First-principles data

Calculations on the (10-10) surface of Ti6Pb2O (P-3m1) (ending in TiPb over 2 Ti) with r2SCAN yield a site-projected magnetic moment of the outermost Ti atoms of 0.76 Bohr magnetons.
Calculations on a (10$\bar{1}$1) slab of CaCu5-type Ni$_5$La (top layer a half layer of Ni, then Ni and LaNi$_2$) with r2SCAN yield a site-projected magnetic moment of the outermost Ni atoms of 0.69 Bohr magnetons.
Calculations on a (101) slab of tetragonal Al$_4$Co$_5$Ge (P4/mmm) (top layer CoAl, then CoAl and CoGe) with r2SCAN yield a site-projected magnetic moment of the outermost Co atoms of 1.46 Bohr magnetons.
With r2SCAN, we obtain for a (101) slab of orthorhombic GdPS (Pnma) (top layer Gd, then Gd and S) a site-projected magnetic moment of the outermost Gd atoms of 6.96 Bohr magnetons.
Calculations on the (100) surface of GdTa3O9 (C2/m) (ending in 2 Ta over O) with r2SCAN yield a site-projected magnetic moment of the outermost Gd atoms of 6.87 Bohr magnetons.
With r2SCAN, we obtain for the (100) surface of C15 TaCo2 (Fd-3m) (ending in half a plane of Ta over 2 Co) a site-projected magnetic moment of the outermost Co atoms of 1.73 Bohr magnetons.
With r2SCAN, we obtain for a (110) slab of cubic Sn$_3$Pu (Pm$\bar{3}$m) (top layer a half layer of PuSn, then 2 Sn) a site-projected magnetic moment of the outermost Pu atoms of 5.29 Bohr magnetons.
With r2SCAN+U, we obtain for a (110) slab of Ruddlesden-Popper MnSr$_2$O$_4$ (top layer a half layer of O, then Sr$_2$MnO$_2$) a site-projected magnetic moment of the outermost Mn atoms of 2.39 Bohr magnetons.